DFT results

crystal; symmetry; case; theory; density [g/cm3]; E_coh [eV atom⁻¹]; electronic density of states at the Fermi level N(E_F) [per eV per atom]
monoclinic Sc₂FeSi₂; C2/m, monoclinic; non-spin-polarized; r²SCAN; 4.17; 5.11; 0.609